With r2SCAN+U, we obtain for OsFeSr2O6 [Fm-3m] a largest spin moment within a sphere of 3.95 μB.

Calculations on InCu3S4 [I-42m] with r²SCAN yield an absorption of a small sphere in water (400 to 700 nm) of 6.7 μm²/μm³ and an absorption of a small sphere in water (700 to 1350 nm) of 36 μm²/μm³.

Calculations on MgIr3S6O24 [R3] with r²SCAN yield a mean Bader charge (Mg) of 1.80 e, a mean Bader charge (Ir) of 1.78 e, a mean Bader charge (S) of 4.09 e and a mean Bader charge (O) of -1.32 e.

With r2SCAN+rVV10, we obtain for C26H20Eu2N4O18 [P-1] an electrons per atom (filled shells, Eu 4f) of 6.2, a band centre from the valence band top (filled shells, Eu 4f) of -0.78 eV, an electrons per atom (filled shells, C 2p) of 2.6, a band centre from the valence band top (filled shells, C 2p) of -5.22 eV, an electrons per atom (filled shells, O 2p) of 4.7 and a band centre from the valence band top (filled shells, O 2p) of -2.91 eV.